* Ni4AgPdSn8 (C2/m), -2% biaxial strain in the (001) plane: r²SCAN maximum first-shell bond length around silver 2.870 Å, ε_zz (z normal to the (001) plane) 1.864 %
* C10H8BCl2N2 (P-1), at 2 GPa: HSE06+D3 computed lowest direct band-gap energy E_dir 0.476 eV
* VRu2Ga (Fm-3m): WC computed band gap E_g 0.00 eV
* AuGe4 (Ccce), +2.4% biaxial strain in the (010) plane: HSE mean atomic volume 19.3 Å³/atom